detailed balance with unit sticking on rev-vdW-DF2 run on AlH2(MeCp) adsorbed on Al-terminated D023-ZrAl3(110) (remark: this method missed its lab check on binding energies) finished: log10(k_des/s⁻¹) at 200 °C = -8.3, log10(k_des/s⁻¹) at 300 °C = -3.6, log10(k_des/s⁻¹) at 400 °C = -0.3
detailed balance with unit sticking on r²SCAN+rVV10//rev-vdW-DF2 run on CuCl adsorbed on the Al/Cu-terminated (101) surface of θ-CuAl2 (remark: the same calculation in rev-vdW-DF2 missed its lab check on binding energies) finished: log10(k_des/s⁻¹) at 200 °C = -26.1, log10(k_des/s⁻¹) at 300 °C = -18.8, log10(k_des/s⁻¹) at 400 °C = -13.7